First-principles data

Task: estimate the DFT-HSE06 result for Ca hopping between interstitial positions in Ga2O3 [C2/m] (β-phase, q=+2).
Answer: migration barrier along [0 1 0] 0.62 eV

Task: estimate the DFT-HSE06 result for K migration by the interstitial mechanism in InGaAs2 [P-4m2] (ordered zinc-blende, charge +1).
Answer: migration barrier for 3D percolation 1.03 eV

Q: What does DFT-r2SCAN give for Fe migration by the vacancy mechanism in GaAs [F-43m] (zinc-blende, on Ga's site, paired with a vacancy of Ga, charge -3, unpaired electrons: 5)?
A: The migration barrier for 3D percolation is 1.92 eV and the highest saddle-point energy for solute jumps is 1.08 eV.

Q: What does DFT-r2SCAN give for S migration by the interstitial mechanism in BN [F-43m] (zinc-blende, charge +2, unpaired electrons: 2) (remark: If the spin changes on the way, to 0 unpaired electrons, the barrier in r2SCAN could be as low as 4.10 eV; If the spin changes on the way, to 0 unpaired electrons, the barrier in HSE06 could be as low as 4.08 eV)?
A: The migration barrier for 3D percolation is 4.83 eV.

Task: estimate the r2SCAN+rVV10 on a learned potential's paths result for Sr vacancy (V_Sr) diffusion in Sr8PdGa2 [C2/m] (path: the easiest).
Answer: diffusion energy barrier 0.48 eV

Q: What does DFT-HSE06 give for Ti hopping between interstitial positions in ZrSiO4 (zircon-type, q=+2, unpaired electrons: 2) (remark: this method missed its lab check)?
A: The migration barrier along [0 0 1] is 0.32 eV.

Task: estimate the DFT-HSE06 result for Hf hopping between interstitial positions in SnO [P4/nmm] (tetragonal, q=+2) (remark: r2SCAN's barrier changed by +0.37 eV from the smaller supercell to the larger, so it may not be converged in the cell's size; In r2SCAN a form with the displaced host atom further from the guest, or the host further rearranged, lies up to 0.5 eV below the lowest compact form).
Answer: energy barrier for migration within the (0 0 1) plane 2.36 eV

Task: estimate the DFT-HSE06 result for Zn hopping between interstitial positions in YF3 (orthorhombic, q=+2) (remark: this method missed its lab check).
Answer: migration barrier along [0 1 0] 1.43 eV

Q: What does RPA+ on HSE06's orbitals give for Br vacancy (V_Br) diffusion in KBr (rock-salt, q=+1)?
A: The migration barrier for a nearest-neighbor hop of 4.67 Å is 0.72 eV.

Q: What does DFT-r2SCAN give for In hopping between interstitial positions in HfZrO4 (ordered ferroelectric, q=+3) (remark: r2SCAN's barrier changed by +0.40 eV from the smaller supercell to the larger, so it may not be converged in the cell's size; this method missed its lab check)?
A: The migration barrier along [1 0 0] is 2.20 eV.

Task: estimate the DFT-r2SCAN result for Ni hopping between interstitial positions in HfO2 (monoclinic, q=+2) (remark: At the highest saddle the closed shell isn't the lowest electronic state; If the spin changes on the way, to 2 unpaired electrons, the barrier in r2SCAN could be as low as 3.27 eV; If the spin changes on the way, to 2 unpaired electrons, the barrier in HSE06 could be as low as 3.10 eV; this method missed its lab check).
Answer: (1 0 0) in-plane migration barrier 3.84 eV

Q: What does RPA+ on HSE06's orbitals give for Mn hopping between interstitial positions in SiC (3C, q=+1) (remark: At the highest saddle the closed shell isn't the lowest electronic state; If the spin changes on the way, to 4 unpaired electrons, the barrier in r2SCAN could be as low as 2.45 eV; If the spin changes on the way, to 4 unpaired electrons, the barrier in HSE06 could be as low as 2.24 eV; If the spin changes on the way, to 2 unpaired electrons, the barrier in r2SCAN in the smaller cell could be as low as 3.25 eV; this method missed its lab check)?
A: The migration energy Em for 3D transport is 3.95 eV.

Q: What does CCSD(T) embedded in RPA+ give for Co migration by the interstitial mechanism in In2O3 (bixbyite, charge +2, unpaired electrons: 3) (remark: this method missed its lab check)?
A: The migration energy Em for 3D transport is 0.87 eV.

Q: What does CCSD(T) embedded in RPA+ give for As hopping between interstitial positions in Si (diamond-cubic, q=+1) (remark: In r2SCAN a form with the displaced host atom further from the guest, or the host further rearranged, lies up to 0.1 eV below the lowest compact form; In this method r2SCAN's two structures are level within 0.03 eV, so they probably aren't its own minimum and saddle, and its own barrier may be higher)?
A: The migration energy Em for 3D transport is 0.05 eV.

Q: What does DFT-HSE06 give for Al hopping between interstitial positions in ZnS [F-43m] (zinc-blende, q=+1)?
A: The migration barrier for 3D percolation is 0.77 eV.

Q: What does RPA+ on HSE06's orbitals give for Co hopping between interstitial positions in ZrO2 (monoclinic, q=+2, unpaired electrons: 1) (remark: If the spin changes on the way, to 3 unpaired electrons, the barrier in r2SCAN could be as low as 2.90 eV; If the spin changes on the way, to 3 unpaired electrons, the barrier in HSE06 could be as low as 2.59 eV; this method missed its lab check)?
A: The migration barrier along [1 0 1] is 3.50 eV.

Task: estimate the RPA+ on HSE06's orbitals result for migration of the B_C–V_C pair in C (diamond-cubic, q=-1, unpaired electrons: 2) (remark: The program warned of lost_moment; this method missed its lab check).
Answer: migration energy Em for 3D transport 4.25 eV

Q: What does DFT-r2SCAN give for migration of the Ni_Ta–V_Ta pair in Ta [Im-3m] (bcc)?
A: The migration barrier for 3D percolation is 1.50 eV, the highest saddle-point energy for solute jumps is 1.50 eV, the diffusivity activation energy EA is 4.16 eV, the energy required to form a vacancy is 3.05 eV and the Eb (solute–vacancy, positive = attractive) is 0.38 eV.

Q: What does RPA+ on HSE06's orbitals give for Co migration by the interstitial mechanism in Ge (diamond-cubic, charge +1, unpaired electrons: 2) (remark: The search reached its limit of time before it had tried every likely hop, so a lower path is likelier than usual; The program warned of gap_may_close)?
A: The migration energy Em for 3D transport is 0.41 eV.

Task: estimate the DFT-r2SCAN result for Ag hopping between interstitial positions in LaAlO3 [R-3c] (rhombohedral, q=+1).
Answer: migration barrier for 3D percolation 1.25 eV

Task: estimate the HSE06 on a learned potential's paths result for Zn hopping between interstitial positions in Zn4TeSe3 [P-43m] (ion charge: 2, path: the easiest).
Answer: diffusion energy barrier 0.37 eV

Q: What does DFT-r2SCAN give for migration of the Ni_Cu–V_Cu pair in Cu [Fm-3m] (fcc)?
A: The migration barrier for 3D percolation is 1.14 eV, the highest saddle-point energy for solute jumps is 1.14 eV, the diffusivity activation energy EA is 2.31 eV, the energy required to form a vacancy is 1.18 eV and the Eb (solute–vacancy, positive = attractive) is 0.01 eV.
In the lab, Cu (fcc, Fm-3m) shows an activation energy of diffusion of 56.5 kcal/mol (for Ni).

Q: What does DFT-r2SCAN give for Pt hopping between interstitial positions in BAs (zinc-blende, q=0) (remark: this method missed its lab check)?
A: The migration energy Em for 3D transport is 1.08 eV.

Q: What does DFT-HSE06 give for Co hopping between interstitial positions in Al2O3 (corundum, q=+1, unpaired electrons: 2) (remark: In earlier runs, with structures that HSE06 relaxed itself, its barrier was 2.82 eV, so r2SCAN's may not suit this or the later methods; this method missed its lab check)?
A: The (0 0 1) in-plane migration barrier is 2.95 eV.

Task: estimate the RPA+ on r2SCAN's orbitals result for Mg hopping between interstitial positions in GaP (zinc-blende, q=+2).
Answer: migration energy Em for 3D transport 1.05 eV

Task: estimate the DFT-r2SCAN result for Si hopping between interstitial positions in AlN (wurtzite, q=+4) (remark: r2SCAN's barrier changed by +0.40 eV from the smaller supercell to the larger, so it may not be converged in the cell's size; this method missed its lab check).
Answer: (0 0 1) in-plane migration barrier 2.81 eV

Task: estimate the DFT-r2SCAN result for F hopping between interstitial positions in SiGe [F-43m] (ordered zinc-blende, q=-1).
Answer: migration barrier for 3D percolation 0.91 eV

Task: estimate the DFT-r2SCAN result for migration of the N_O–V_O pair in GeO2 (rutile, q=+1) (remark: this method missed its lab check).
Answer: migration energy Em for 3D transport 2.54 eV

Q: What does RPA+ on r2SCAN's orbitals give for K hopping between interstitial positions in GaN (wurtzite, q=+1) (remark: this method missed its lab check)?
A: The (0 0 1) in-plane migration barrier is 0.46 eV.

Q: What does DFT-HSE06 give for Ta hopping between interstitial positions in AlAs [F-43m] (zinc-blende, q=+2, unpaired electrons: 3) (remark: If the spin changes on the way, to 1 unpaired electrons, the barrier in r2SCAN could be as low as 2.27 eV; If the spin changes on the way, to 1 unpaired electrons, the barrier in HSE06 could be as low as 2.34 eV)?
A: The migration barrier for 3D percolation is 2.54 eV.

Task: estimate the HSE06 on a learned potential's paths result for Sr vacancy (V_Sr) diffusion in Sr3As4 [Fdd2] (path: the easiest).
Answer: diffusion energy barrier 0.92 eV

Task: estimate the DFT-r2SCAN result for Ge migration by the interstitial mechanism in Y3Al5O12 [Ia-3d] (garnet, charge +2).
Answer: migration barrier along [1 1 -1] 0.91 eV and upper bound to the energy barrier for migration in three dimensions 1.07 eV